Simulation summary

hybrid DFT (HSE06) gives Ca4SrS5 in C2/m a ΔE_f of -2.32 eV atom⁻¹.

HSE12s gives WTi3O8 in Immm a calculated energy band gap of 0.00 eV.

rMS-RPBEl predicts that Cu5Rh3 in Cmmm has an average DOS within approximately ±0.4 eV of the Fermi level of 1.022 states/eV per atom, a spin polarization near the Fermi level of -15.58 % and a largest local spin magnetic moment μ_spin of 0.675 μ_B.

hybrid DFT (HSE06) gives MgCrO4 in C2/m a calculated largest energy gap near the Fermi level of 3.935 eV and a calculated energy gap between occupied and unoccupied states of 3.935 eV.

PET-OMat-S (machine-learned potential) gives CuAg9 in P2/m a ΔE_f of 0.03 eV atom⁻¹.

DFT (PBEsol) predicts that a neutral gallium-on-phosphorus antisite defect (next to 2 Ga and 2 In) in Ga2InP3 in P2 (24-atom supercell, elemental reference states) (remark: doubtful) has a formation energy E_f of 1.95 eV.

PET-OMAD-S (machine-learned potential) gives a neutral vacant palladium site (next to 2 Ca, 8 Pd and 2 Y) in Pd6YCa in P4/mmm (32-atom supercell, elemental reference states) a formation energy E_f of 1.22 eV.

PET-OMAD-S (machine-learned potential) gives Ga3AlMg2Ge2N8 in Cm a transverse acoustic velocity v_T in polycrystalline form of 4.200 km/s and a Debye temperature Θ_D from the average sound velocity of 615.4 K.

WC gives Pt4Au4MgAg7 in R3m (remark: doubtful) an average DOS within approximately ±0.4 eV of the Fermi level of 0.399 states/eV per atom.

r²SCAN+D3(BJ)-ATM predicts that the (010) face of WVTaSi6 in Fmm2 (t_film = 11.9 Å) (remark: doubtful: it includes the strain energy of another functional's geometry) has a γ_surf of 2.46 J m⁻².

DFT (PBEsol) gives the (110) face of Ag3KTe2 in C2/m (t_film = 8.6 Å) an E_vac − E_CBM of 3.15 eV.

hybrid DFT (HSE06) gives the (10-10) surface of Ca2Pd6Sb3 in P-62m (13.2 Å film) an average DOS within approximately ±0.2 eV of the Fermi level of 0.293 states/eV per atom.

DFT (r2SCAN) predicts that rhenium replacing yttrium in hexagonal delafossite CuYO2 (1 of 8 replaced) has a net spin magnetic moment per cell of 2 μ_B and a largest local spin magnetic moment μ_spin of 1.649 μ_B.

DFT (r2SCAN) gives the (001) face of Ga2In2IrSr in Pmma (t_film = 7.3 Å) an average nearest-neighbor distance of 2.721 Å, a z_max − z_min of the slab's atomic positions of 5.500 Å and a minimum atomic pair distance r_min of 2.386 Å.

DFT (r2SCAN) gives Ca2GeP2 in Cmc21 an average volume per atom of 22.5 Å³ per atom.

rVV10 predicts that Ti2SnPtSe8 in C2/m has a ΔE_f of -0.65 eV atom⁻¹.

OFR2 gives Ba2Hf2ZrO8 in C2/m a ΔE_f of -3.44 eV atom⁻¹.

DFT (PBEsol) predicts that a neutral vacant calcium site in BiCaBaBr in R-3m (calculated in a cell of 32 atoms) has a net spin magnetic moment per cell of 2 μ_B and a largest local spin magnetic moment μ_spin of 0.255 μ_B.

DFT (r2SCAN) gives As substituting for Cr in TiCr2 in Fd-3m (1 in 16) (remark: doubtful: the average over energy may be far from the value at the Fermi level itself, and can even change the other way) an average DOS within approximately ±0.4 eV of the Fermi level of 0.711 states/eV per atom.

DFT (PBEsol) predicts that In4Ag4TeSe7 in P1 has a ΔE_mix vs. P21 AgInTe2 and P21 AgInSe2 of 0.679 meV atom⁻¹.

hybrid DFT (HSE06) gives Pb substituting for V in V in Im-3m (1 in 54) an average DOS within approximately ±0.4 eV of the Fermi level of 1.057 states/eV per atom.

N12 gives a neutral Sb vacancy (site 3 of 3) in GaAl3AsSb3 in P3m1 (32-atom cell) (remark: doubtful) a net spin magnetic moment per cell of 0.334 μ_B and a largest local spin magnetic moment μ_spin of 0.020 μ_B.

PBEsol+DMFT gives InMnMoC in P-3m1 a largest screened d-shell local moment in the paramagnetic phase of 1.939 μ_B and a max. instantaneous d moment of 2.624 μ_B.

DFT (PBEsol) predicts that VKCs2Cl6 in Fm-3m has a unit-cell parameter a of 10.59 Å.